Ir2 Mg1 Zn6 [R-3m] | r2SCAN meta-GGA | interband part of Im ε(ω) at a photon energy of 3 eV: 15 | interband part of Im ε(ω) at a photon energy of 5 eV: 13
La1 Pd1 Zn3 [Cmcm] | r2SCAN meta-GGA | interband part of Im ε(ω) at a photon energy of 0.5 eV: 83 | interband part of Im ε(ω) at a photon energy of 0.75 eV: 73 | interband part of Im ε(ω) at a photon energy of 1 eV: 59 | interband part of Im ε(ω) at a photon energy of 1.25 eV: 38 | interband part of Im ε(ω) at a photon energy of 1.5 eV: 27 | interband part of Im ε(ω) at a photon energy of 2 eV: 19
Ga1 Pd6 Sb2 [P-62m] | r2SCAN meta-GGA | interband part of Im ε(ω) at a photon energy of 0.5 eV: 52 | interband part of Im ε(ω) at a photon energy of 0.75 eV: 43 | interband part of Im ε(ω) at a photon energy of 1 eV: 31 | interband part of Im ε(ω) at a photon energy of 1.25 eV: 26 | interband part of Im ε(ω) at a photon energy of 1.5 eV: 28 | interband part of Im ε(ω) at a photon energy of 2 eV: 27
Ti2FeB2 [Cmmm] | r2SCAN meta-GGA | interband part of Im ε(ω) at a photon energy of 0.5 eV: 45 | interband part of Im ε(ω) at a photon energy of 0.75 eV: 26 | interband part of Im ε(ω) at a photon energy of 1 eV: 26 | interband part of Im ε(ω) at a photon energy of 1.25 eV: 24 | interband part of Im ε(ω) at a photon energy of 1.5 eV: 24 | interband part of Im ε(ω) at a photon energy of 2 eV: 20
Al1 Ba1 Mg2 Pt1 [P4/mmm] | r2SCAN meta-GGA | interband part of Im ε(ω) at a photon energy of 3 eV: 15 | interband part of Im ε(ω) at a photon energy of 5 eV: 4.2
Ca3 Ir1 Sr1 [C2/m] | r2SCAN meta-GGA | interband part of Im ε(ω) at a photon energy of 0.5 eV: 41 | interband part of Im ε(ω) at a photon energy of 0.75 eV: 42 | interband part of Im ε(ω) at a photon energy of 1 eV: 38 | interband part of Im ε(ω) at a photon energy of 1.25 eV: 21 | interband part of Im ε(ω) at a photon energy of 1.5 eV: 12 | interband part of Im ε(ω) at a photon energy of 2 eV: 7.3
Pt1 Rh6 Ru2 [C2/m] | r2SCAN meta-GGA | interband part of Im ε(ω) at a photon energy of 3 eV: 17 | interband part of Im ε(ω) at a photon energy of 5 eV: 3.9
Pt2 Sr1 Ti2 [I4/mmm] | r2SCAN meta-GGA | interband part of Im ε(ω) at a photon energy of 3 eV: 7.1 | interband part of Im ε(ω) at a photon energy of 5 eV: 13
Au4 Mg1 Si3 Y2 [P-4m2] | r2SCAN meta-GGA | interband part of Im ε(ω) at a photon energy of 0.5 eV: 73 | interband part of Im ε(ω) at a photon energy of 0.75 eV: 42 | interband part of Im ε(ω) at a photon energy of 1 eV: 25 | interband part of Im ε(ω) at a photon energy of 1.25 eV: 19 | interband part of Im ε(ω) at a photon energy of 1.5 eV: 15 | interband part of Im ε(ω) at a photon energy of 2 eV: 15
Au1 Ca2 Ge4 Ni3 [P-4m2] | r2SCAN meta-GGA | interband part of Im ε(ω) at a photon energy of 0.5 eV: 85 | interband part of Im ε(ω) at a photon energy of 0.75 eV: 49 | interband part of Im ε(ω) at a photon energy of 1 eV: 29 | interband part of Im ε(ω) at a photon energy of 1.25 eV: 22 | interband part of Im ε(ω) at a photon energy of 1.5 eV: 18 | interband part of Im ε(ω) at a photon energy of 2 eV: 11
Ga1 Ir1 Y2 [P2_1/m] | r2SCAN meta-GGA | interband part of Im ε(ω) at a photon energy of 3 eV: 10 | interband part of Im ε(ω) at a photon energy of 5 eV: 6.5
Cu3 Fe1 Ti8 [P4/mmm] | r2SCAN meta-GGA | interband part of Im ε(ω) at a photon energy of 3 eV: 15 | interband part of Im ε(ω) at a photon energy of 5 eV: 8.4
Ge3 Hf1 Rh3 Sc2 [Amm2] | r2SCAN meta-GGA | interband part of Im ε(ω) at a photon energy of 0.5 eV: 24 | interband part of Im ε(ω) at a photon energy of 0.75 eV: 19 | interband part of Im ε(ω) at a photon energy of 1 eV: 21 | interband part of Im ε(ω) at a photon energy of 1.25 eV: 22 | interband part of Im ε(ω) at a photon energy of 1.5 eV: 21 | interband part of Im ε(ω) at a photon energy of 2 eV: 14
As3 Ge1 La8 Se4 [R-3m] | r²SCAN+rVV10 | interband part of Im ε(ω) at a photon energy of 3 eV: 6.8 | interband part of Im ε(ω) at a photon energy of 5 eV: 7.8
La3 P5 Ti1 [P6_3/mcm] | r2SCAN meta-GGA | interband part of Im ε(ω) at a photon energy of 0.5 eV: 29 | interband part of Im ε(ω) at a photon energy of 0.75 eV: 19 | interband part of Im ε(ω) at a photon energy of 1 eV: 9.0 | interband part of Im ε(ω) at a photon energy of 1.25 eV: 8.5 | interband part of Im ε(ω) at a photon energy of 1.5 eV: 8.8 | interband part of Im ε(ω) at a photon energy of 2 eV: 16
Si6 Tc7 U4 [Im-3m] | r2SCAN meta-GGA | interband part of Im ε(ω) at a photon energy of 3 eV: 22 | interband part of Im ε(ω) at a photon energy of 5 eV: 11
Ge3 Ir1 La2 [P6/mmm] | r2SCAN meta-GGA | interband part of Im ε(ω) at a photon energy of 3 eV: 12 | interband part of Im ε(ω) at a photon energy of 5 eV: 9.6
ordered In1.5Ga0.5Sn [Cmmm] | r2SCAN meta-GGA | interband part of Im ε(ω) at a photon energy of 3 eV: 9.2 | interband part of Im ε(ω) at a photon energy of 5 eV: 1.9
Co3 N1 Pd1 [Pm-3m] | r2SCAN meta-GGA | interband part of Im ε(ω) at a photon energy of 3 eV: 13 | interband part of Im ε(ω) at a photon energy of 5 eV: 9.0
La6Co2Al [Immm] | r2SCAN meta-GGA | interband part of Im ε(ω) at a photon energy of 0.5 eV: 72 | interband part of Im ε(ω) at a photon energy of 0.75 eV: 63 | interband part of Im ε(ω) at a photon energy of 1 eV: 50 | interband part of Im ε(ω) at a photon energy of 1.25 eV: 38 | interband part of Im ε(ω) at a photon energy of 1.5 eV: 31 | interband part of Im ε(ω) at a photon energy of 2 eV: 22
Al3 Co1 Nb3 Si2 [P-62m] | r2SCAN meta-GGA | interband part of Im ε(ω) at a photon energy of 0.5 eV: 38 | interband part of Im ε(ω) at a photon energy of 0.75 eV: 39 | interband part of Im ε(ω) at a photon energy of 1 eV: 38 | interband part of Im ε(ω) at a photon energy of 1.25 eV: 39 | interband part of Im ε(ω) at a photon energy of 1.5 eV: 36 | interband part of Im ε(ω) at a photon energy of 2 eV: 29
Ca2Ni4SnGe3 [P-4m2] | r2SCAN meta-GGA | interband part of Im ε(ω) at a photon energy of 3 eV: 7.6 | interband part of Im ε(ω) at a photon energy of 5 eV: 7.1
CrSi2-type NbGe2 | r2SCAN meta-GGA | interband part of Im ε(ω) at a photon energy of 0.5 eV: 34 | interband part of Im ε(ω) at a photon energy of 0.75 eV: 22 | interband part of Im ε(ω) at a photon energy of 1 eV: 28 | interband part of Im ε(ω) at a photon energy of 1.25 eV: 22 | interband part of Im ε(ω) at a photon energy of 1.5 eV: 19 | interband part of Im ε(ω) at a photon energy of 2 eV: 36
CmCuZnP2 [P3m1] | r2SCAN meta-GGA | interband part of Im ε(ω) at a photon energy of 0.5 eV: 0.43 | interband part of Im ε(ω) at a photon energy of 0.75 eV: 1.4 | interband part of Im ε(ω) at a photon energy of 1 eV: 6.0 | interband part of Im ε(ω) at a photon energy of 1.25 eV: 11 | interband part of Im ε(ω) at a photon energy of 1.5 eV: 12 | interband part of Im ε(ω) at a photon energy of 2 eV: 15
ordered CaMg0.5Zn1.5Sn2 [P-4m2] | r2SCAN meta-GGA | interband part of Im ε(ω) at a photon energy of 0.5 eV: 22 | interband part of Im ε(ω) at a photon energy of 0.75 eV: 14 | interband part of Im ε(ω) at a photon energy of 1 eV: 12 | interband part of Im ε(ω) at a photon energy of 1.25 eV: 10 | interband part of Im ε(ω) at a photon energy of 1.5 eV: 17 | interband part of Im ε(ω) at a photon energy of 2 eV: 24
Cu3 Hf1 Zn1 [P2_1/m] | r2SCAN meta-GGA | interband part of Im ε(ω) at a photon energy of 3 eV: 11 | interband part of Im ε(ω) at a photon energy of 5 eV: 8.4
La2 Pd2 Si3 [Cmcm] | r2SCAN meta-GGA | interband part of Im ε(ω) at a photon energy of 3 eV: 13 | interband part of Im ε(ω) at a photon energy of 5 eV: 8.9
NiPd3Sb2 [Cmc21] | r2SCAN meta-GGA | interband part of Im ε(ω) at a photon energy of 0.5 eV: 57 | interband part of Im ε(ω) at a photon energy of 0.75 eV: 48 | interband part of Im ε(ω) at a photon energy of 1 eV: 47 | interband part of Im ε(ω) at a photon energy of 1.25 eV: 42 | interband part of Im ε(ω) at a photon energy of 1.5 eV: 31 | interband part of Im ε(ω) at a photon energy of 2 eV: 20
Ag1 Sb2 Se4 [C2/m] | r²SCAN+rVV10 | interband part of Im ε(ω) at a photon energy of 3 eV: 23 | interband part of Im ε(ω) at a photon energy of 5 eV: 7.7
La6Mg2CO [Fm-3m] | r2SCAN meta-GGA | interband part of Im ε(ω) at a photon energy of 3 eV: 6.9 | interband part of Im ε(ω) at a photon energy of 5 eV: 3.2
Zr3Ga [I4/mmm] | r2SCAN meta-GGA | interband part of Im ε(ω) at a photon energy of 0.5 eV: 79 | interband part of Im ε(ω) at a photon energy of 0.75 eV: 60 | interband part of Im ε(ω) at a photon energy of 1 eV: 46 | interband part of Im ε(ω) at a photon energy of 1.25 eV: 34 | interband part of Im ε(ω) at a photon energy of 1.5 eV: 27 | interband part of Im ε(ω) at a photon energy of 2 eV: 22
fluorite-type PtGa2 [Fm-3m] | r2SCAN meta-GGA | interband part of Im ε(ω) at a photon energy of 0.5 eV: 28 | interband part of Im ε(ω) at a photon energy of 0.75 eV: 29 | interband part of Im ε(ω) at a photon energy of 1 eV: 22 | interband part of Im ε(ω) at a photon energy of 1.25 eV: 15 | interband part of Im ε(ω) at a photon energy of 1.5 eV: 8.4 | interband part of Im ε(ω) at a photon energy of 2 eV: 4.6